Computed values

Task: estimate the HSE06 result for V_As + H near the Al<sub>2</sub>O<sub>3</sub>/In<sub>0.5</sub>Ga<sub>0.5</sub>As(001) interface with cation termination (4.9 Å into the In0.5Ga0.5As from interface 1, the upper cation-terminated (001) face of In0.5Ga0.5As against Al2O3) (remark: one site in one model; one charge is only metastable; this method missed its lab check).
Answer: (+2/+1) charge transition level above the VBM of In<sub>0.5</sub>Ga<sub>0.5</sub>As 0.54 eV

Task: estimate the HISS result for a P vacancy near the interface of pseudomorphic In0.5Ga0.5As on InP(001) (5.2 Å into the InP from interface 1, at a site bonded to 4 In) (remark: one site in one model; the same calculation in HSE06 missed its lab check).
Answer: (+1/-1) charge transition level above the VBM of In<sub>0.5</sub>Ga<sub>0.5</sub>As 0.82 eV